With a search for hops corrected in HSE06 (with a learned potential, which alone relaxed some or all structures), we obtain for Ba4Mn3O10 (Cmce) a HSE06-calculated migration energy E_m of Cu_i along the easiest route of 0.96 eV.
With a search for hops corrected in HSE06 (with a learned potential, which alone relaxed some or all structures), we obtain for MgVO3 (Cmcm) (ion: Cu, by: interstitial, directions: 1) (remark: here with no correction for the supercell's size) a HSE06-calculated migration energy E_m of Cu_i along the easiest route of 0.182 eV.
Calculations on Ba2PbO3 (P21/c) (ion: Cu, by: interstitial, directions: 1) with a search for hops corrected in HSE06 (with a learned potential, which alone relaxed some or all structures) (remark: here with no correction for the supercell's size) yield a HSE06-calculated migration energy E_m of Cu_i along the easiest route of 0.974 eV.
Calculations on Ga4TiO8 (C2/m) with HSE06 (on a learned potential's structures, which DFT didn't relax again where its forces were small, with any size correction from that potential's own relaxations, and in HSE06's lattice) yield a HSE06-calculated migration energy E_m of Cu_i along the easiest route of 0.142 eV.
With a search for hops corrected in HSE06 (with a learned potential, which alone relaxed some or all structures), we obtain for Ba5Y8Zn4O21 (I4/m) a HSE06-calculated migration energy E_m of Cu_i along the easiest route of 0.458 eV.
Calculations on La2Si3O9 (P6_3/m) with HSE06 (on a learned potential's structures, which DFT didn't relax again where its forces were small, with any size correction from that potential's own relaxations, and in HSE06's lattice) yield a HSE06-calculated migration energy E_m of Cu_i along the easiest route of 0.868 eV.
Calculations on Ca2Sn3O8 (C2/m) with a search for hops corrected in HSE06 (with a learned potential, which alone relaxed some or all structures) (remark: here with no correction for the supercell's size) yield a HSE06-calculated migration energy E_m of Cu_i along the easiest route of 0.564 eV.
With a search for hops corrected in HSE06 (with a learned potential, which alone relaxed some or all structures), we obtain for La2O2(CO3) (Ama2) (ion: Cu, by: interstitial, directions: 1) (remark: here with no correction for the supercell's size) a HSE06-calculated migration energy E_m of Cu_i along the easiest route of 1.495 eV.
With HSE06 (on a learned potential's structures, which DFT didn't relax again where its forces were small, with any size correction from that potential's own relaxations, and in HSE06's lattice), we obtain for hausmannite (manganese(II,III) oxide) a HSE06-calculated migration energy E_m of Cu_i along the easiest route of 0.388 eV.
Calculations on Sr6LaCr(BO3)6 (R-3) with HSE06 (on a learned potential's structures, which DFT didn't relax again where its forces were small, with any size correction from that potential's own relaxations, and in HSE06's lattice) yield a HSE06-calculated migration energy E_m of Cu_i along the easiest route of 0.577 eV.
With a search for hops corrected in HSE06 (with a learned potential, which alone relaxed some or all structures), we obtain for Al2HfO5 (Cmcm) (remark: here with no correction for the supercell's size) a HSE06-calculated migration energy E_m of Cu_i along the easiest route of 0.79 eV.
With HSE06 (on a learned potential's structures, which DFT didn't relax again where its forces were small, with any size correction from that potential's own relaxations, and in HSE06's lattice), we obtain for Tm4N3S (R-3m) a HSE06-calculated migration energy E_m of Cu_i along the easiest route of 1.106 eV.
Calculations on Ba3Fe3SbSi2O14 (P321) with HSE06 (on a learned potential's structures, which DFT didn't relax again where its forces were small, with any size correction from that potential's own relaxations, and in HSE06's lattice) (remark: here with no correction for the supercell's size) yield a HSE06-calculated migration energy E_m of Cu_i along the easiest route of 0.589 eV.
Calculations on thortveitite-type Ca2As2O7 (C2/m) with a search for hops corrected in HSE06 (with a learned potential, which alone relaxed some or all structures) yield a HSE06-calculated migration energy E_m of Cu_i along the easiest route of 0.201 eV.
Calculations on Ba5Ta4O15 (P-3m1) (ion: Cu, by: interstitial, directions: 1) with a search for hops corrected in HSE06 (with a learned potential, which alone relaxed some or all structures) yield a HSE06-calculated migration energy E_m of Cu_i along the easiest route of 1.391 eV.
With HSE06 (on a learned potential's structures, which DFT didn't relax again where its forces were small, with any size correction from that potential's own relaxations, and in HSE06's lattice), we obtain for SrZr(BO3)2 (R-3) a HSE06-calculated migration energy E_m of Cu_i along the easiest route of 0.117 eV.
Calculations on sarcopside-type nickel phosphate (P2_1/c) (ion: Cu, by: interstitial, directions: 1) with a search for hops corrected in HSE06 (with a learned potential, which alone relaxed some or all structures) yield a HSE06-calculated migration energy E_m of Cu_i along the easiest route of 2.18 eV.
With HSE06 (on a learned potential's structures, which DFT didn't relax again where its forces were small, with any size correction from that potential's own relaxations, and in HSE06's lattice), we obtain for trirutile Al2TeO6 (ion: Cu, by: interstitial, directions: 1) a HSE06-calculated migration energy E_m of Cu_i along the easiest route of 1.11 eV.
With HSE06 (on a learned potential's structures, which DFT didn't relax again where its forces were small, with any size correction from that potential's own relaxations, and in HSE06's lattice), we obtain for wurtzite cobalt(II) oxide a HSE06-calculated migration energy E_m of Cu_i along the easiest route of 0.432 eV.
With a search for hops corrected in HSE06 (with a learned potential, which alone relaxed some or all structures), we obtain for Sr3In2O6 (Pmc2_1) (ion: Cu, by: interstitial, directions: 1) a HSE06-calculated migration energy E_m of Cu_i along the easiest route of 1.248 eV.
With a search for hops corrected in HSE06 (with a learned potential, which alone relaxed some or all structures), we obtain for corundum-type gallium oxide (ion: Cu, by: interstitial, directions: 1) a HSE06-calculated migration energy E_m of Cu_i along the easiest route of 1.883 eV.
With a search for hops corrected in HSE06 (with a learned potential, which alone relaxed some or all structures), we obtain for SrSiN2 (P2_1/c) a HSE06-calculated migration energy E_m of Cu_i along the easiest route of 0.224 eV.
With a search for hops corrected in HSE06 (with a learned potential, which alone relaxed some or all structures), we obtain for ZrGeO4 (zirconium germanate) (I4_1/a) a HSE06-calculated migration energy E_m of Cu_i along the easiest route of 0.804 eV.
Calculations on TlVO3 (Pbcm) with a search for hops corrected in HSE06 (with a learned potential, which alone relaxed some or all structures) (remark: here with no correction for the supercell's size) yield a HSE06-calculated migration energy E_m of Cu_i along the easiest route of 0.313 eV.